First-principles data

Crystal & System & Functional & Remark & 1σ spread of the Ga 2p core-level binding-energy shift over 7 sites where that atom is Ga [eV] \\
\hline
reduced-density amorphous InGaZnO₄ (ρ = 5.53 g cm⁻³) & metal with a share of the trapped electrons at interstitial H (charge -1; with two electrons trapped on metals) & HSE06 ΔSCF on r2SCAN geometries & not checked against measurements; a learned potential made the glass; some sites may ionize in a larger cell; most sites include a lasting rearrangement of the glass; most sites are probably less stable than at charge +1 & 0.42 \\